When Cd2SnPbP3Sb [P1, no. 1] is calculated with PET-MAD-S 1.6 (machine-learned potential), the ΔEf is -0.05 eV per atom.
When Pd2Au [I4/mmm, no. 139] is calculated with hybrid DFT (HSE06), the DOS within ~0.4 eV of EF is 0.697 states/eV per atom.
When La4YCu5 [P4/mmm, no. 123] is calculated with PET-OMat-S (machine-learned potential), the bulk modulus B0 is 56 GPa.
We ran hybrid DFT (HSE06) on the (100) surface of KGeNO [Pca21] (11.5 Å film) and found that its specific surface energy is 0.88 J/m².
When a neutral Ta vacancy (next to 4 Mo and 4 Ta) in Ta3Mo [Fm-3m] (32-atom cell) is calculated with DFT (r2SCAN), the DOS within ~0.4 eV of EF is 0.977 states/eV per atom.
When NbWV2S8 [Pmm2] is calculated with DFT-LDA, the DOS within ~0.4 eV of EF is 0.641 states/eV per atom, the spin polarization P close to the Fermi level is -0.59 % and the largest local magnetic moment (spin contribution) is 0.383 μ_B.
We ran CHGNet 0.3.0 (machine-learned potential) on the (10-11) surface of hexagonal close-packed nickel (7.5 Å film) and found that its specific surface energy is 1.87 J/m². Experiment gives Ni (Fm-3m) a mean surface energy of 2.28 J/m² (solid-vapor surface).
When the (101) surface of Mg5Pd4Ni [P4/mmm, no. 123] (11.8 Å film) is calculated with DFT-LDA, the vacuum work function is 3.63 eV.
We ran hybrid DFT (HSE06) on a neutral Te-on-Se antisite in LaAgSeTe [P21/c] (32-atom cell) and found that its computed largest energy gap near the Fermi level is 1.206 eV and its computed HOMO-LUMO gap is 1.206 eV.
When the (100) surface of BaPdGe3 [I4mm, no. 107] (4.5 Å film) is calculated with DFT (r2SCAN), the average nearest-neighbour interatomic distance is 2.699 Å, the vertical distance between the film's topmost and bottommost nuclei is 2.802 Å and the smallest interatomic separation is 2.471 Å.
When Al2AsP [P4/mmm] is calculated with SevenNet-0 (machine-learned potential), the atomic volume is 17.5 Å3/atom.
When the (001) surface of rock-salt AgF [Fm-3m] (12.2 Å film) is calculated with rev-vdW-DF2, the DOS within ~0.2 eV of EF is 0.441 states/eV per atom.
When the (100) surface of SrZnSb2 [I4/mmm, no. 139] (8.7 Å film) is calculated with HISS, the ionization energy is 4.03 eV.
When In2Al3As5 [Cm, no. 8] is calculated with DFT (PBEsol), the bulk modulus B0 is 65 GPa.
When Cd2Zn2S3Se [Cm, no. 8] is calculated with vdW-DF-cx, the ΔEf is -0.74 eV per atom.
We ran DFT-LDA on the (100) surface of IrCuB [Fdd2] (8.6 Å film) and found that its DOS within ~0.2 eV of EF is 0.342 states/eV per atom.
We ran DFT (PBEsol) on the (001) surface of Ba2Ag2S2Se [C2/m, no. 12] (17.8 Å film) and found that its computed bandgap is 1.11 eV.
When a neutral N-on-Zn antisite in V2ZnN [P63/mmc] (32-atom cell, from the pure elements) is calculated with DFT (PBEsol), the E_f is 1.35 eV.
When a neutral Ge-on-Al antisite (next to 3 Ge and 1 Pt) in Y2PtAl6Ge4 [R-3m] (52-atom cell, from the pure elements) is calculated with r2SCAN+SOC (remark: doubtful: it includes the strain energy of another functional's geometry), the E_f is 1.40 eV.
When Cs3RbRhO4 [Cm, no. 8] is calculated with hybrid DFT (HSE06), the magnetic moment is 0.33 μB/atom.
We ran DFT (r2SCAN) on Pt4Ni4Ge5Si3 [Cm, no. 8] and found that its lattice parameter along the a axis is 10.84 Å, its b is 7.118 Å and its c lattice constant is 5.991 Å.
When a neutral P vacancy (site 2 of 2) in In2Ga2P3As [Amm2] (32-atom cell, from the pure elements) is calculated with hybrid DFT (HSE06) (remark: doubtful: it includes the strain energy of another functional's geometry), the E_f is 2.80 eV.
We ran MS1 on holmium arsenate [I41/amd, no. 141] and found that its magnetic moment is 0.67 μB/atom.
When a Se-for-P substitution (5-fold site) in Ca2Ni4ZnP3 [C222, no. 21] (1 in 9) is calculated with DFT (r2SCAN), the DOS within ~0.4 eV of EF is 0.484 states/eV per atom.